Calculated properties

## orthorhombic Mg2ZnSe2S (space group Cmc2_1)
HSE06 results
optical dielectric constant: 4.55
n: 2.13
linear birefringence: 0.025
optical reflectivity at photon energies below Eg: 0.131
electronic polarisability: 18.5 Å³ per formula unit

## triclinic La3Re2O9 (space group P-1)
HSE06 results
optical dielectric constant: 5.11
n: 2.26
linear birefringence: 0.120
optical reflectivity at photon energies below Eg: 0.150
electronic polarisability: 26.9 Å³ per formula unit

## ScHfWO6 (space group P42nm)
HSE06 results
optical dielectric constant: 4.64
n: 2.16
linear birefringence: 0.076
optical reflectivity at photon energies below Eg: 0.134
electronic polarisability: 14.1 Å³ per formula unit

## hexagonal CaIn2P2 (space group P6_3/mmc)
HSE06 results
optical dielectric constant: 9.73
n: 3.12
linear birefringence: 0.104
optical reflectivity at photon energies below Eg: 0.265
electronic polarisability: 22.0 Å³ per formula unit